DFT results

formula; symmetry; system; method; remark; magnetization M [μB per atom]; measured
AlB2-type CrB2; P6/mmm; -; AM05; -; 0.07; -
orthorhombic NiVO4; Imma; -; GGA-PBEsol; -; 0.00; -
rhombohedral RhO2; R-3m; using the CoO2 cell parameters; rev-vdW-DF2; -; 0.22; -
tetragonal TiMnCo6; P4/mmm; (001) biaxial strain, ε∥ = +1.5%, ε⊥ = 0; v2-sregTM; -; 1.07; -
trigonal Gd2CN2O2; P-3m1; (0001) biaxial strain, ε∥ = +1.5%, ε⊥ = 0; MS1; -; 2.00; -
cubic TaFe4Zn; F-43m; -; AM05; -; 1.00; -
monoclinic Mn2Fe2PtNi3; C2/m; -; HSE; -; 0.11; -
trigonal CrSeS; P3m1; -; HSE; -; 0.77; -
cubic ZrFeCo4; F-43m; biaxial ε∥ = -2.4%, (001) plane; HSE; -; 1.52; -
BaVS3; Cmc21; -; HSE03; -; 0.20; -
Ni3Fe; I4/mmm; -; DFT-LDA; -; 1.09; Ni3Fe (Cu3Au type, Pm-3m): saturation moment per atom = 1.2 μB (0 K, ordered state)
monoclinic TiCrPd4; C2/m; -; HLE17; "not the ground state; doubtful"; 0.52; -
MnSnCl6; P312; on the lattice of MgSnCl6; GGA-PBEsol; -; 0.62; -
Pb2Mn2STe3; C2/m; -; DFT-LDA; not the ground state; 1.25; -
monoclinic Co4NiPt3; Cm; -; GGA-PBEsol; -; 1.14; -
cubic Co4CuIn; F-43m; parallel spins; LDA+SOC; -; 0.97; -
orthorhombic Zn2Ni12CuAg; Cmmm; biaxial ε∥ = -2.25%, (001) plane; r²SCAN; -; 0.39; -
orthorhombic Mn2CuAu3; Cmmm; -; mTASK; -; 0.00; -
Nb6Fe7; R-3m; at 8 GPa; HISS; -; 1.24; -
Mg2MoInO6; R3; +1% biaxial strain in the (0001) plane; CAM-B3LYP; -; 0.10; -
tetragonal Mn2PtPdNi2; P4/mmm; external pressure of 2 GPa; r²SCAN; -; 1.67; -
Mg2Co2Sn; P4/mbm; -; PBEsol+SOC; -; 0.18; -
orthorhombic Fe2Co3Ga; Cmmm; -; vdW-DF-cx; -; 1.58; -
tetragonal Sc2CrNi9; P4/mmm; -; r²SCAN; -; 0.08; -